Simulation summary

According to DFT (PBEsol), Sn2Si3 (Cm) (+1% biaxial strain in the (001) plane) has an atomic volume of 25.6 Å3/atom.
According to DFT (PBE), Al3GaAs4 (P-43m) (+4.5% biaxial strain in the (111) plane, other dimensions held) has a computed direct band gap of 0.470 eV. When unstrained Ga0.25Al0.75As (alloy, F-43m) is measured, the smallest direct gap is 2.42 eV (300 K, Schottky barrier photoresponse).
According to DFT (PBEsol), a nanosheet of BiSbSe$_{3}$ has an EA of 5.00 eV.
At the DFT (r2SCAN) level, the sodium barium tin oxide Na$_{2}$BaSnO$_{4}$ (P$\bar{6}$m2, #187) (constrained to the Na$_{2}$PbSnO$_{4}$ lattice) shows a DOS near E$_{F}$ (about ±0.2 eV) of 0.102 states/eV per atom.
According to rSCAN, Ru$_{3}$Co intermetallic (Pmm2, #25) has a DOS near E$_{F}$ (about ±0.2 eV) of 0.930 states/eV per atom, a mean Fermi speed of 4.117 10⁵ m/s, a spin polarisation in the vicinity of the Fermi level of -1.85 % and a maximum local spin moment of 1.169 μB.
At the DFT (PBEsol) level, titanium orthosilicate (P2, #3) (under uniaxial strain of -3% in the [001] direction) shows a d$_{max}$ from O to its first coordination shell of 1.813 Å and a mean transverse normal strain of 0.162 %.
At the DFT (PBEsol) level, fluorite titanium dioxide shows an electron band mass of 0.68 m₀. When TiO2 (anatase, I41/amd) is measured, the electron mass is 1 m_e (approximate).
At the DFT (PBE) level, a nanosheet of ZrSn$_{3}$S$_{4}$Se$_{4}$ shows a computed direct band gap of 0.761 eV.
According to GFN1-xTB (tight binding), Ga$_{4}$SbP$_{3}$ (P$\bar{4}$3m, #215) has an isotropic shear modulus μ (Hill approximation) of 32.79 GPa, a Young's modulus (Voigt–Reuss–Hill average) of 84.55 GPa, a C$_{11}$ of 97.15 GPa, a C$_{12}$ of 51.71 GPa, a C$_{44}$ of 41.93 GPa and a Poisson's ratio ν$_{H}$ in the Hill approximation of 0.289.
At the AM05 level, rocksalt germanium carbide (remark: doubtful: it includes the strain energy of another functional's geometry) shows a formation energy per atom of 1.18 eV/atom.
According to r²SCAN+D3(BJ), CeOTe (F$\bar{4}$3m, #216) has a direction-averaged hole mass m$_{h}$ (harmonic mean) of 1.263 m₀.
At the DFT (PBE) level, the niobium molybdenum nitride NbMo$_{7}$N$_{8}$ (P3m1, #156) (under uniaxial strain of -3% in the [0001] direction) shows an atomic volume of 10.1 Å3/atom.
At the DFT (r2SCAN) level, the cadmium zinc telluride CdZnTe$_{2}$ (P3m1, #156) (+1% (0001) biaxial strain) shows a direction-averaged hole mass m$_{h}$ (harmonic mean) of 0.257 m₀, a strain energy of 1.437 meV per atom and a mean in-plane normal stress in the tension-positive convention of 0.798 GPa.
According to DFT (PBE), the cobalt gold silicide CoAuSi$_{2}$ (Pmn2$_{1}$, #31) has a DOS near E$_{F}$ (about ±0.2 eV) of 0.374 states/eV per atom.
According to DFT (PBEsol), BaLaFe2O6 (Fm-3m) (-2% uniaxial strain along [111]) has a computed E$_{g}$ of 0.00 eV.
At the DFT (LDA) level, Zn$_{4}$Se$_{3}$Te (Cm, #8) (under uniaxial strain of +3% in the [010] direction) shows a strain energy of 5.049 meV per atom and a σ$_{uniaxial}$ (tensile > 0) of 2.306 GPa.